Simulation summary

| formula | space group | case | theory | remark | magnetic moment per atom [μB/atom] |
|---|---|---|---|---|---|
| VGe2I6 | C2/m, no. 12 | - | N12 | - | 0.3 |
| Gd3ScO | Pm-3m, no. 221 | at 4.5 gigapascals | HISS | not the ground state | 5.0 |
| MnFe2Al3 | Cmmm, no. 65 | - | PBEsol | - | 0.7 |
| full-Heusler MnRh2Sb | Fm-3m, no. 225 | - | PBEsol | - | 1.2 |
| ReAg8 | I4/mmm | - | r2SCAN | - | 0.3 |
| LaMnSbO6 | P312, no. 149 | - | PBEsol | - | 0.3 |
| CoNi2Ga | P4/mmm, no. 123 | - | LDA | - | 0.4 |
| LaCoNiAs2 | I-4m2, no. 119 | - | PBEsol+SOC | - | 0.1 |
| CoNiCuIn | Pmmm, no. 47 | - | r2SCAN+rVV10 | - | 0.4 |
| MoGa3 | Pm-3m, no. 221 | - | r2SCAN | - | 0.4 |
| HfNi5 | F-43m, no. 216 | - | LDA | - | 0.0 |
| VTe2 | P-3m1 | - | rVV10 | - | 0.4 |
| MnFe2Co3 | P4/mmm, no. 123 | ε_biax = +1.2% in the (110) plane | PBEsol | - | 2.3 |
| BaIrSiO6 | P312, no. 149 | - | LDA | - | 0.0 |
| Zr4VWN6 | C2/m, no. 12 | - | PBEsol | not the ground state | 0.1 |
| Fe6ZnGe | P4/mmm, no. 123 | ε_biax = +1.6% in the (001) plane | AM05 | - | 1.8 |
| Li3CeBi2 | P-3m1, no. 164 | - | r2SCAN | - | 0.2 |
| B2 NiMn | Pm-3m, no. 221 | ε = +4.5% along [111], all other strain components zero | r2SCAN+rVV10 | - | 2.4 |
| Au3CoNi2O6 | C2/m, no. 12 | - | HISS | not the ground state | 0.3 |
| VTl2F4 | I4/mmm, no. 139 | +2.4% biaxial strain in (001), no Poisson relaxation | rMS-RPBEl | - | 0.4 |
| MnW3V8 | P-4m2 | - | r2SCAN | - | 0.2 |
| Co4Hf3V | Im-3m, no. 229 | - | TPSS | - | 0.6 |
| MgVO3 | Cmcm, no. 63 | uniaxial [001] strain of -3% | SCAN+rVV10 | - | 0.2 |
| FeRhCoSi | F-43m, no. 216 | uniaxial [001] strain of +2% | HSE12s | - | 1.5 |